Computed values

formula	case	method	remark	result
amorphous SiO2 with 4.1 OH/nm²	reaction O-H* + Mo(NtBu)2(NMe2)2 → O-Mo(NtBu)2(NMe2)* + HNMe2 (Mo(NtBu)2(NMe2)2 = bis(tert-butylimido)bis(dimethylamido)molybdenum) at a full inhibitor layer of bis(dimethylamino)dimethylsilane (bound by SiMe2(NMe2)2 + H* → SiC4H12N* + C2H7N; 2.1 per nm²), 10 Pa gas pressure, 1.45 nm² cell	transition-state theory on r²SCAN+rVV10	not checked against measurements; from a constrained structure, not a true saddle; one patch of a glass that a learned potential made; the slab has a lower form; with estimated vibrations	Arrhenius activation energy for reaction from the adsorbed state (250 °C) 0.79 eV; log10(A / s⁻¹) for the reaction from the adsorbed state at 250 °C 7.8; log10(k/s⁻¹) from the adsorbed state at 250 °C 0.2; log10 kr (reverse reaction, kr in s⁻¹) at 250 °C 7.9; log10 of the reaction probability at 250 °C -13.0
amorphous Si3N4 surface with 4.3 NH2 nm⁻² and 4.3 NH nm⁻²	reaction C6H4N3* + H2O → benzotriazole + OH* at a full inhibitor layer of benzotriazole (bound by benzotriazole + NH2* → C6H4N3* + NH3; 3.4 per nm²), 10 Pa gas pressure, 1.16 nm² cell	transition-state theory on optB88-vdW//r²SCAN+rVV10	r2SCAN+rVV10 missed its lab check on layers' densities and losses; its edge-sharing tetrahedra may be unusually reactive; one patch of a glass that a learned potential made; the saddle covers only part of the step; the slab has a lower form; the top comes before the co-reactant splits	Arrhenius activation energy for reaction from the adsorbed state (250 °C) 1.73 eV; log10(k/s⁻¹) from the adsorbed state at 250 °C -5.5; log10 kr (reverse reaction, kr in s⁻¹) at 250 °C -5.5; log10 of the reaction probability at 250 °C -16.0
W (110), bare	reaction Mo(C6H6)2 → C12H11Mo* + H* (by C-H scission) at a full inhibitor layer of bis(dimethylamino)dimethylsilane (bound by SiMe2(NMe2)2 → SiC4H12N* + C2H6N*; 1.3 per nm²), less one molecule per cell,, 10 Pa gas pressure, 1.48 nm² cell	transition-state theory on optB88-vdW//r²SCAN+rVV10	not checked against measurements; with estimated vibrations	Arrhenius activation energy for reaction from the adsorbed state (250 °C) 0.34 eV; log10(k/s⁻¹) from the adsorbed state at 250 °C 9.9; log10 kr (reverse reaction, kr in s⁻¹) at 250 °C 7.5
Ru (0001), bare	reaction Ru(EtCp)2 → C14H17Ru* + H* (by C-H scission; Ru(EtCp)2 = bis(ethylcyclopentadienyl)ruthenium) at a full inhibitor layer of trichloro(propyl)silane (bound by Si(nPr)Cl3 → SiC3H7Cl* + 2 Cl*; 1.3 per nm²), 10 Pa gas pressure, 1.57 nm² cell	transition-state theory on optB88-vdW//r²SCAN+rVV10	not checked against measurements; from a constrained structure, not a true saddle; the inhibitors move aside, over an unknown barrier; with estimated vibrations	Arrhenius activation energy for reaction from the adsorbed state (250 °C) 0.55 eV; log10(k/s⁻¹) from the adsorbed state at 250 °C 7.8; log10 kr (reverse reaction, kr in s⁻¹) at 250 °C 1.4; log10 of the reaction probability at 250 °C 0.0